Al5Mg3Sr4 in P63/mmc was studied in r²SCAN+rVV10, where its formation energy equals -0.22 eV per atom.
Al2CaSe4 in Cccm was studied in r²SCAN+rVV10, where its formation energy equals -1.40 eV per atom.
Within r2SCAN, TaInMg2O6 in R3 is found to have a formation energy of -2.78 eV per atom.
PbGe7 in P-43m was studied in r2SCAN, where its formation energy equals 0.11 eV per atom.
Within r2SCAN, Ru7Ta in P-6m2 is found to have a formation energy of -0.10 eV per atom.
MgTeO4 in P2/c was studied in r²SCAN+rVV10, where its formation energy equals -1.84 eV per atom.
Within r²SCAN+U, Mo8WZr7O32 in I-42m is found to have a formation energy of -2.79 eV per atom.
Within r2SCAN, SnZnMgO4 in Imma is found to have a formation energy of -2.13 eV per atom.
Y2CaNS2 in P-3m1 was studied in r2SCAN, where its formation energy equals -2.18 eV per atom.
AlZn2O2N in Pca21 was studied in r2SCAN, where its formation energy equals -1.67 eV per atom.
BiRbTe2 in R-3m was studied in r²SCAN+rVV10, where its formation energy equals -0.73 eV per atom.
Zn2Ca2Ba in Cmmm was studied in r2SCAN, where its formation energy equals -0.18 eV per atom.